UO₂Cl₂ (uranyl chloride) (R3̄m, #166) / MS2 (remark: doubtful) / hole conductivity effective mass (directional harmonic mean): 1.986 m_0
CsZnAs (P6̄m2, #187) / r2SCAN+SOC / hole conductivity effective mass (directional harmonic mean): 0.178 m_0
khatyrkite (Al₂Cu) / AM05 / average DOS within approximately ±0.4 eV of the Fermi level: 0.339 states/eV per atom
SrMn₂Ge₂ (I4/mmm, #139), substitutional indium impurity at the germanium site, 1 out of 10 / r²SCAN / cell parameter a: 4.361 angstrom / c-axis length: 11.24 angstrom / ⟨d⟩ from the doped site to its 4 NNs: 2.719 angstrom / change in average atomic volume: 2.200 %
Sc₄GeO₈ (C2/m, #12), (100) surface, film thickness 15.1 Å / HSEsol (remark: doubtful: it includes the strain energy of another functional's geometry) / surface energy σ: 1.22 J/m2
Y₃FeAl₃Sn₂ (P6̄2m, #189), (101̄0) surface, film thickness 6.2 Å / HSE06 / workfunction: 3.74 eV
RbMg₃CdP₃ (Pmm2, #25) / LDA / volume: 22.9 A^3/atom
Eu (europium) (P6₃/mmc, #194) / MS-PBEl / average DOS within approximately ±0.2 eV of the Fermi level: 1.914 states/eV per atom / average band velocity magnitude at EF: 2.452 10⁵ m/s / spin polarisation in the vicinity of the Fermi level: 44.88 % / maximum site-projected spin moment: 6.892 Bohr magnetons; vs expt.: Eu (bcc, Im-3m): ordered moment 5.9 μB (for Eu, neutron diffraction)
Rb₂NaRhBr₆ (P3̄m1, #164) / vdW-DF-cx / theoretical min. direct gap: 1.615 eV
Pb₄SnSeTe₄ (I4mm, #107) / HSE06 / theoretical band gap: 0.61 eV
Sn₃Ge₉Si₂ (P1, #1), neutral vacancy on the germanium sublattice (site 4 of 9), 28 atoms per supercell / r²SCAN / mean radial shift ⟨Δr⟩ of the defect's first neighbours (negative if inward): -0.356 angstrom / largest atomic shift in the host crystal: 0.437 angstrom
Ti5Pd (P4/mmm), (110) surface, 6.1 Å film / HSE06 (remark: doubtful: it includes the strain energy of another functional's geometry) / surface energy σ: 1.82 J/m2
W₄ReMo₃Sn₄ (Amm2, #38) / HSE06 (remark: doubtful: it includes the strain energy of another functional's geometry) / enthalpy of formation: 0.04 eV/atom
BaCu₂O₂ (I4₁/amd, #141) / HISS / theoretical maximum bandgap in the neighbourhood of the Fermi energy: 3.141 eV / theoretical ε(lowest unoccupied) − ε(highest occupied): 3.141 eV
In₂AlGaO₆ (Cm, #8) / r²SCAN / theoretical band gap: 2.58 eV
Al₅As₃Sb₂ (Cm, #8), (010) surface, film thickness 6.2 Å / MS0 / electron affinity χ: 4.95 eV
SrLaCuSe3 (P21/m), (010) surface, 6.2 Å film / PBEsol / electron affinity χ: 3.16 eV
Zr₄Ti₃N₇ (P1̄, #2), substitutional bismuth impurity at the titanium site (site 2 of 2), 1 out of 6 / PBEsol / average DOS within approximately ±0.4 eV of the Fermi level: 0.362 states/eV per atom
Ti₁₂Al₄C₇P (P3̄m1, #164), middle one of the dopant pairs / PBEsol (remark: doubtful) / energy of the pair relative to the two isolated defects: 0.315 eV
Ga8P7As (R3), neutral P vacancy (site 1 of 3), 32-atom cell, from the pure elements / r²SCAN / E_f: 2.72 eV
Rh3Pt (Pm-3m), Ag substituting for Rh, 1 in 24 / HSE06 / substitutional energy: 0.79 eV
Mg6Ga2N (Fm-3m), (111) surface, 5.0 Å film / PBEsol / workfunction: 3.95 eV
MgRh₃In₂ (P4/mmm, #123) / HSE06 (remark: doubtful: it includes the strain energy of another functional's geometry) / enthalpy of formation: -0.72 eV/atom
Ta₃Cr (P4/mmm, #123) / HSE06 / bulk elastic modulus: 213 GPa